Relaxed structures from a DFT study of interstitial Ni at the perfect screw dislocation in Si (Fd-3m)

They can include metastable forms and reference structures, such as a clean host or a free molecule. Learned potentials proposed many of the starting structures, and made any amorphous part.

The defect in the dipole's cell (NiSi576), relaxed in r2SCAN:
577
Lattice="20.3435 -18.8596 1.9249 19.8426 18.8596 -1.9245 0 0 15.3992" pbc="T T T"
Si 28.888 9.817 -0.954
Si 13.284 8.966 -0.69
Si 26.654 9.075 -0.73
Si 13.279 6.61 -0.625
Si 15.504 9.771 -0.552
Si 24.411 13.011 -0.573
Si 17.762 5.876 -0.459
Si 24.435 5.928 -0.527
Si 19.973 9.04 -0.491
Si 22.194 9.846 -0.533
Si 15.504 12.129 -0.52
Si 22.188 12.204 -0.483
Si 19.98 6.683 -0.448
Si 17.722 12.933 -0.444
Si 17.79 3.522 -0.319
Si 17.702 15.287 -0.315
Si 19.913 16.105 -0.292
Si 13.57 -0.453 0.049
Si 15.734 0.364 -0.028
Si 39.061 0.385 0.007
Si 19.852 18.456 -0.047
Si 5.597 0.442 0.08
Si 24.645 -3.504 0.395
Si 13.504 -2.812 0.359
Si 28.781 0.493 0.401
Si 5.487 2.787 0.357
Si 34.53 3.463 0.383
Si 26.865 -2.693 0.538
Si 11.319 -3.702 0.643
Si 32.304 2.714 0.579
Si 7.719 3.51 0.607
Si 11.306 -6.021 0.719
Si 7.711 5.885 0.703
Si 29.144 -6.668 0.84
Si 30.005 6.67 0.857
Si 30.018 9.03 0.921
Si 9.054 -6.684 1.045
Si 9.925 6.653 1.05
Si 9.926 9.017 0.97
Si 31.358 -5.893 1.181
Si 27.752 6.01 1.185
Si 12.161 9.763 1.189
Si 25.544 9.852 1.242
Si 31.357 -3.514 1.28
Si 12.204 2.678 1.35
Si 27.722 3.691 1.281
Si 14.409 5.844 1.346
Si 25.544 12.216 1.302
Si 6.763 -2.663 1.378
Si 16.632 6.645 1.44
Si 23.321 6.709 1.409
Si 16.626 9.001 1.39
Si 23.317 9.066 1.375
Si 18.846 9.806 1.433
Si 14.381 12.909 1.394
Si 4.545 -3.486 1.5
Si 33.593 -2.806 1.53
Si 25.547 2.796 1.545
Si 14.425 3.486 1.492
Si 21.102 5.904 1.484
Si 18.839 12.161 1.475
Si 21.056 12.968 1.465
Si 10.286 -0.549 1.602
Si 18.914 2.735 1.639
Si 21.124 3.548 1.618
Si 21.029 15.322 1.604
Si 33.487 -0.461 1.827
Si 23.335 -0.382 1.921
Si 2.198 0.417 1.905
Si 12.405 0.354 1.883
Si 18.988 0.385 1.904
Si 25.5 0.436 1.851
Si 35.708 0.357 1.912
Si 16.781 -0.432 1.954
Si 6.677 -0.338 2.027
Si 19.16 -16.123 2.178
Si 21.37 -15.306 2.2
Si 21.279 -3.54 2.209
Si 16.832 -2.785 2.186
Si 21.347 -12.951 2.332
Si 19.088 -6.701 2.338
Si 21.306 -5.895 2.349
Si 14.619 -3.589 2.29
Si 23.489 -2.725 2.256
Si 35.658 2.7 2.262
Si 4.362 3.576 2.283
Si 16.879 -12.222 2.371
Si 23.566 -12.147 2.407
Si 16.874 -9.863 2.423
Si 23.566 -9.789 2.44
Si 19.096 -9.058 2.38
Si 14.631 -5.944 2.42
Si 14.654 -13.031 2.462
Si 25.79 -6.626 2.514
Si 10.155 -2.773 2.511
Si 12.412 -9.091 2.623
Si 25.786 -8.982 2.577
Si 12.416 -6.742 2.63
Si 28.039 -3.49 2.584
Si 31.144 3.53 2.59
Si 28.027 -5.859 2.703
Si 8.814 2.868 2.654
Si 31.141 5.88 2.721
Si 28.781 0.548 2.878
Si 8.711 0.562 2.93
Si 28.89 9.831 2.903
Si 7.934 -5.865 3.036
Si 11.059 5.849 3.043
Si 32.508 -6.745 3.104
Si 28.905 2.867 3.099
Si 7.946 -3.496 3.154
Si 30.247 -2.767 3.226
Si 11.062 3.483 3.182
Si 13.283 6.634 3.229
Si 26.654 6.728 3.166
Si 13.278 8.996 3.164
Si 26.658 9.082 3.15
Si 24.434 5.935 3.333
Si 15.505 9.778 3.299
Si 22.191 9.839 3.315
Si 15.499 12.134 3.33
Si 24.409 13 3.266
Si 34.716 -3.597 3.448
Si 17.756 5.868 3.388
Si 19.975 6.677 3.399
Si 19.97 9.033 3.356
Si 22.187 12.196 3.364
Si 17.718 12.939 3.407
Si 3.395 -2.717 3.482
Si 15.563 2.698 3.475
Si 17.779 3.512 3.527
Si 24.441 3.58 3.466
Si 17.696 15.295 3.539
Si 36.927 -2.787 3.551
Si 22.235 2.768 3.568
Si 19.907 16.108 3.563
Si 26.746 -0.344 3.741
Si 3.243 -0.377 3.819
Si 36.881 -0.434 3.783
Si 15.606 0.356 3.829
Si 22.287 0.417 3.833
Si 39.086 0.384 3.834
Si 19.836 18.458 3.828
Si 13.381 -0.459 3.93
Si 20.099 -0.403 3.859
Si 5.408 0.437 3.898
Si 32.489 0.367 3.857
Si 22.496 -16.093 4.099
Si 18.033 -15.346 4.136
Si 17.951 -3.569 4.126
Si 20.162 -2.754 4.104
Si 24.633 -3.49 4.244
Si 13.491 -2.803 4.208
Si 30.381 -0.555 4.165
Si 5.475 2.796 4.208
Si 34.52 3.489 4.247
Si 18.006 -12.989 4.275
Si 24.688 -12.93 4.334
Si 20.226 -12.18 4.266
Si 20.22 -9.823 4.307
Si 22.442 -9.018 4.35
Si 15.755 -6.726 4.332
Si 22.437 -6.66 4.299
Si 17.973 -5.924 4.256
Si 13.537 -12.24 4.436
Si 15.757 -9.082 4.364
Si 24.659 -5.852 4.395
Si 26.852 -2.671 4.366
Si 32.296 2.69 4.397
Si 26.91 -12.149 4.506
Si 13.539 -9.887 4.501
Si 26.911 -9.794 4.518
Si 11.259 -3.526 4.458
Si 7.659 3.685 4.493
Si 11.266 -5.9 4.555
Si 7.67 6.004 4.568
Si 29.147 -6.684 4.692
Si 30.009 6.673 4.705
Si 29.14 -9.043 4.765
Si 9.93 9.025 4.821
Si 30.015 9.03 4.774
Si 9.05 -6.665 4.902
Si 9.922 6.667 4.894
Si 31.4 -6.023 5.017
Si 27.796 5.894 5.04
Si 31.413 -3.703 5.088
Si 27.803 3.519 5.135
Si 12.16 9.772 5.066
Si 25.528 9.878 5.093
Si 6.773 -2.695 5.199
Si 12.214 2.649 5.227
Si 14.408 5.832 5.193
Si 16.627 8.997 5.237
Si 23.31 9.069 5.227
Si 25.529 12.231 5.157
Si 14.383 12.912 5.25
Si 4.552 -3.502 5.337
Si 14.433 3.469 5.346
Si 21.094 5.908 5.334
Si 16.631 6.639 5.29
Si 23.311 6.713 5.261
Si 18.849 9.805 5.281
Si 18.844 12.162 5.32
Si 21.064 12.972 5.312
Si 33.598 -2.81 5.373
Si 25.573 2.789 5.387
Si 21.041 15.328 5.449
Si 8.692 0.532 5.451
Si 18.903 2.736 5.487
Si 21.113 3.553 5.468
Si 6.573 -0.371 5.731
Si 33.663 -0.449 5.684
Si 18.966 0.385 5.732
Si 25.667 0.444 5.675
Si 16.778 -0.434 5.758
Si 23.449 -0.373 5.766
Si 2.199 0.415 5.804
Si 35.83 0.361 5.764
Si 12.302 0.324 5.877
Si 19.168 -16.125 6.022
Si 21.379 -15.314 6.046
Si 16.825 -2.785 6.026
Si 14.615 -3.594 6.135
Si 21.287 -3.531 6.064
Si 23.502 -2.716 6.115
Si 35.678 2.702 6.101
Si 4.361 3.574 6.138
Si 21.353 -12.958 6.179
Si 16.883 -12.212 6.224
Si 19.099 -9.051 6.233
Si 19.092 -6.694 6.192
Si 21.312 -5.887 6.201
Si 14.661 -13.014 6.324
Si 23.572 -12.155 6.257
Si 16.877 -9.855 6.275
Si 23.565 -9.798 6.289
Si 14.631 -5.948 6.261
Si 12.406 -9.087 6.446
Si 25.792 -9.016 6.421
Si 12.408 -6.73 6.432
Si 25.785 -6.654 6.358
Si 28.008 -3.504 6.407
Si 8.822 2.755 6.36
Si 31.122 3.486 6.439
Si 28.011 -5.87 6.546
Si 10.164 -2.882 6.504
Si 31.133 5.855 6.559
Si 30.366 -0.585 6.672
Si 10.268 -0.577 6.781
Si 28.886 9.824 6.751
Si 7.917 -5.86 6.895
Si 30.258 -2.893 6.931
Si 11.042 5.846 6.886
Si 32.506 -6.734 7
Si 7.916 -3.495 7.033
Si 11.03 3.478 7.005
Si 26.648 6.73 6.965
Si 13.285 8.963 7.009
Si 26.653 9.079 6.971
Si 28.912 2.762 7.075
Si 13.279 6.609 7.074
Si 15.505 9.769 7.146
Si 24.41 13.013 7.127
Si 17.761 5.876 7.241
Si 24.434 5.93 7.174
Si 19.972 9.04 7.209
Si 22.192 9.847 7.167
Si 15.506 12.125 7.175
Si 22.188 12.205 7.217
Si 34.712 -3.593 7.297
Si 3.416 -2.719 7.324
Si 15.579 2.706 7.334
Si 24.448 3.575 7.306
Si 19.979 6.684 7.252
Si 17.723 12.932 7.254
Si 36.922 -2.785 7.409
Si 22.236 2.768 7.407
Si 17.788 3.522 7.382
Si 17.704 15.287 7.383
Si 19.915 16.104 7.406
Si 32.4 0.322 7.564
Si 22.28 0.415 7.641
Si 13.57 -0.452 7.749
Si 3.375 -0.375 7.677
Si 20.076 -0.403 7.688
Si 26.658 -0.372 7.709
Si 36.877 -0.435 7.675
Si 15.735 0.364 7.672
Si 39.066 0.386 7.705
Si 19.857 18.456 7.65
Si 5.599 0.442 7.779
Si 22.493 -16.091 7.958
Si 18.045 -15.338 7.98
Si 17.942 -3.565 7.973
Si 20.153 -2.753 7.951
Si 28.777 0.536 7.973
Si 18.014 -12.984 8.122
Si 20.232 -12.179 8.111
Si 22.437 -6.663 8.148
Si 17.965 -5.921 8.106
Si 24.642 -3.505 8.095
Si 13.504 -2.811 8.059
Si 5.487 2.786 8.057
Si 34.529 3.471 8.083
Si 24.69 -12.93 8.193
Si 20.223 -9.823 8.155
Si 15.751 -9.081 8.215
Si 22.444 -9.02 8.198
Si 15.746 -6.724 8.183
Si 24.659 -5.864 8.241
Si 26.862 -2.697 8.237
Si 32.31 2.649 8.208
Si 13.524 -12.229 8.288
Si 13.523 -9.865 8.349
Si 11.319 -3.7 8.344
Si 7.718 3.509 8.307
Si 26.905 -12.13 8.404
Si 26.908 -9.779 8.396
Si 11.306 -6.019 8.419
Si 7.71 5.884 8.402
Si 29.144 -6.674 8.538
Si 29.144 -9.037 8.617
Si 30.014 6.674 8.551
Si 30.021 9.033 8.623
Si 9.053 -6.679 8.747
Si 9.925 6.652 8.75
Si 9.925 9.016 8.67
Si 31.364 -5.916 8.879
Si 27.762 6.007 8.874
Si 12.162 9.757 8.891
Si 25.543 9.855 8.942
Si 31.361 -3.547 8.964
Si 27.754 3.687 8.95
Si 14.408 5.845 9.047
Si 25.543 12.218 9.002
Si 6.763 -2.663 9.078
Si 12.203 2.678 9.05
Si 16.631 6.645 9.14
Si 23.319 6.711 9.108
Si 16.625 9.001 9.09
Si 23.316 9.068 9.075
Si 18.845 9.806 9.133
Si 14.384 12.903 9.088
Si 4.544 -3.484 9.201
Si 33.587 -2.808 9.224
Si 25.567 2.796 9.234
Si 14.424 3.487 9.193
Si 21.101 5.905 9.184
Si 18.838 12.162 9.175
Si 21.056 12.969 9.165
Si 10.286 -0.549 9.302
Si 18.912 2.736 9.339
Si 21.123 3.548 9.318
Si 21.029 15.323 9.304
Si 33.484 -0.462 9.505
Si 25.499 0.437 9.546
Si 23.334 -0.381 9.62
Si 2.202 0.417 9.604
Si 12.405 0.355 9.583
Si 18.987 0.386 9.608
Si 35.709 0.356 9.603
Si 16.781 -0.431 9.656
Si 6.677 -0.338 9.727
Si 19.167 -16.122 9.873
Si 21.375 -15.305 9.897
Si 21.279 -3.539 9.909
Si 16.832 -2.784 9.886
Si 35.677 2.701 9.946
Si 21.349 -12.95 10.031
Si 19.088 -6.7 10.038
Si 21.307 -5.894 10.048
Si 14.62 -3.589 9.99
Si 23.489 -2.723 9.956
Si 4.362 3.575 9.983
Si 16.882 -12.22 10.071
Si 23.567 -12.148 10.107
Si 16.875 -9.861 10.122
Si 23.565 -9.79 10.139
Si 19.097 -9.057 10.08
Si 14.632 -5.943 10.12
Si 14.659 -13.025 10.162
Si 25.789 -6.63 10.213
Si 10.154 -2.772 10.211
Si 12.413 -9.089 10.323
Si 25.785 -8.985 10.277
Si 12.417 -6.741 10.33
Si 28.036 -3.501 10.278
Si 31.162 3.484 10.251
Si 28.025 -5.867 10.401
Si 8.813 2.868 10.354
Si 31.153 5.849 10.398
Si 28.797 0.561 10.48
Si 8.711 0.563 10.63
Si 28.891 9.832 10.602
Si 7.933 -5.862 10.738
Si 11.058 5.85 10.743
Si 32.51 -6.753 10.806
Si 28.917 2.863 10.783
Si 26.66 9.08 10.845
Si 7.946 -3.494 10.855
Si 30.252 -2.795 10.897
Si 11.061 3.483 10.883
Si 13.283 6.635 10.931
Si 26.656 6.724 10.856
Si 13.277 8.997 10.867
Si 24.435 5.935 11.029
Si 15.504 9.779 10.999
Si 22.19 9.839 11.015
Si 15.498 12.134 11.029
Si 24.408 13.001 10.966
Si 34.719 -3.605 11.136
Si 17.755 5.869 11.088
Si 19.975 6.678 11.099
Si 19.969 9.034 11.056
Si 22.186 12.197 11.064
Si 17.716 12.94 11.107
Si 36.928 -2.789 11.247
Si 3.395 -2.717 11.183
Si 15.563 2.698 11.175
Si 17.779 3.513 11.227
Si 24.448 3.58 11.154
Si 17.694 15.296 11.238
Si 22.241 2.768 11.263
Si 19.905 16.108 11.263
Si 26.773 -0.339 11.413
Si 3.242 -0.377 11.52
Si 36.888 -0.434 11.474
Si 15.605 0.356 11.53
Si 22.295 0.418 11.536
Si 32.499 0.355 11.543
Si 39.09 0.384 11.529
Si 19.833 18.458 11.528
Si 13.38 -0.459 11.631
Si 20.104 -0.402 11.561
Si 5.407 0.438 11.598
Si 22.496 -16.093 11.798
Si 18.045 -15.344 11.829
Si 17.952 -3.569 11.826
Si 20.163 -2.754 11.805
Si 30.375 -0.574 11.767
Si 24.64 -3.486 11.942
Si 13.49 -2.803 11.908
Si 5.473 2.796 11.909
Si 34.552 3.488 11.926
Si 18.009 -12.988 11.974
Si 24.688 -12.931 12.034
Si 20.229 -12.179 11.965
Si 20.222 -9.822 12.007
Si 22.444 -9.016 12.049
Si 15.756 -6.726 12.032
Si 22.439 -6.657 11.998
Si 17.974 -5.924 11.956
Si 13.54 -12.241 12.133
Si 15.758 -9.083 12.064
Si 24.662 -5.849 12.094
Si 26.861 -2.666 12.06
Si 32.343 2.688 12.06
Si 26.91 -12.15 12.206
Si 13.539 -9.888 12.201
Si 26.91 -9.795 12.218
Si 11.258 -3.526 12.158
Si 7.658 3.686 12.194
Si 11.266 -5.9 12.255
Si 7.67 6.005 12.269
Si 29.146 -6.685 12.393
Si 30.014 6.657 12.387
Si 29.139 -9.044 12.465
Si 9.929 9.027 12.522
Si 30.017 9.02 12.466
Si 9.049 -6.665 12.603
Si 9.922 6.668 12.595
Si 31.399 -6.024 12.715
Si 27.797 5.896 12.731
Si 31.412 -3.704 12.781
Si 27.802 3.524 12.81
Si 12.158 9.778 12.768
Si 25.529 9.874 12.791
Si 6.772 -2.694 12.899
Si 12.213 2.649 12.927
Si 14.408 5.832 12.894
Si 16.626 8.999 12.938
Si 23.311 9.068 12.926
Si 25.53 12.228 12.856
Si 4.551 -3.502 13.038
Si 14.433 3.469 13.046
Si 21.095 5.907 13.033
Si 16.631 6.64 12.99
Si 23.312 6.711 12.959
Si 18.848 9.805 12.981
Si 18.843 12.163 13.021
Si 14.383 12.911 12.951
Si 21.062 12.972 13.013
Si 33.605 -2.832 13.061
Si 25.573 2.795 13.08
Si 21.04 15.329 13.149
Si 8.691 0.532 13.151
Si 18.906 2.736 13.185
Si 21.116 3.552 13.164
Si 33.68 -0.482 13.353
Si 6.572 -0.37 13.432
Si 18.969 0.385 13.431
Si 25.7 0.452 13.359
Si 16.779 -0.435 13.458
Si 23.473 -0.37 13.464
Si 2.197 0.415 13.505
Si 35.837 0.352 13.452
Si 12.301 0.324 13.577
Si 19.167 -16.126 13.722
Si 21.378 -15.314 13.746
Si 16.825 -2.785 13.726
Si 14.615 -3.594 13.834
Si 21.291 -3.528 13.762
Si 23.508 -2.714 13.813
Si 35.676 2.692 13.795
Si 4.359 3.575 13.839
Si 21.354 -12.958 13.879
Si 16.884 -12.211 13.924
Si 19.101 -9.049 13.932
Si 19.094 -6.693 13.891
Si 21.314 -5.885 13.9
Si 14.664 -13.015 14.021
Si 23.573 -12.154 13.957
Si 16.879 -9.854 13.975
Si 23.565 -9.798 13.988
Si 14.631 -5.949 13.96
Si 12.407 -9.09 14.145
Si 25.792 -9.016 14.12
Si 12.408 -6.732 14.132
Si 25.786 -6.653 14.057
Si 28.01 -3.502 14.106
Si 8.822 2.755 14.06
Si 31.185 3.513 14.074
Si 28.01 -5.869 14.246
Si 10.164 -2.882 14.204
Si 30.323 -0.603 14.245
Si 31.127 5.862 14.258
Si 10.267 -0.577 14.48
Si 7.917 -5.861 14.595
Si 30.261 -2.885 14.627
Si 11.042 5.846 14.585
Si 32.502 -6.726 14.704
Si 7.916 -3.495 14.733
Si 11.03 3.478 14.704
Si 26.65 6.725 14.664
Si 28.83 2.816 14.786
Si 34.71 -3.596 14.998
Si 3.414 -2.719 15.024
Ni 30.625 1.492 15.002
Si 15.58 2.705 15.033
Si 24.447 3.573 15.004
Si 36.92 -2.786 15.109
Si 22.236 2.767 15.105
Si 32.472 0.251 15.246
Si 22.29 0.414 15.336
Si 3.373 -0.375 15.378
Si 20.083 -0.403 15.385
Si 26.669 -0.364 15.411
Si 36.871 -0.436 15.376
Si 20.155 -2.753 15.65
Si 22.49 -16.091 15.66
Si 18.041 -15.342 15.683
Si 17.944 -3.564 15.672
Si 18.012 -12.987 15.822
Si 20.231 -12.18 15.811
Si 22.438 -6.663 15.848
Si 17.966 -5.921 15.805
Si 24.69 -12.929 15.894
Si 20.223 -9.824 15.855
Si 15.752 -9.082 15.914
Si 22.444 -9.02 15.897
Si 15.746 -6.724 15.883
Si 24.66 -5.863 15.941
Si 13.522 -12.232 15.988
Si 13.524 -9.866 16.049
Si 26.905 -12.128 16.104
Si 26.909 -9.777 16.096
Si 29.145 -9.033 16.318
